With r2SCAN, we obtain for the Zn-Te pair (Zn_Ga–Te_P) in zinc-blende GaP (F-43m) a lowest obtained energy ΔE_min at 4.52 Å defect spacing and charge 0, measured from the closest-pair configuration of 0.23 eV.